{"formula": "orthorhombic Zr2Pd2LiAg", "sg": "Amm2, #38", "xc": "RPA@r²SCAN", "remark": "doubtful: the cell and its end members may not have kept one structure", "energy of mixing ΔE_mix (reference states: ZrPdAg and ZrPdLi, both in space group I4mm) [meV atom⁻¹]": -14.10}
{"formula": "orthorhombic ZrTaZn", "sg": "Imma, #74", "xc": "HSE06", "volume [Å3/atom]": 19}
{"formula": "monoclinic TeSe2", "sg": "C2/m, #12", "case": "-1% uniaxial strain along [001]", "xc": "r²SCAN+D3(BJ)", "cell parameter a [angstrom]": 8.136, "b [angstrom]": 3.953, "lattice parameter c [angstrom]": 5.282, "ρ_calc [g/cc]": 5.588, "avg. NN distance rNN [angstrom]": 2.542, "shortest Se nearest-neighbour distance [angstrom]": 2.395}
{"formula": "monoclinic Y2C3N6", "sg": "C2/m, #12", "xc": "PET-OMat-S (machine-learned potential)", "ΔHf [eV/atom]": -0.9}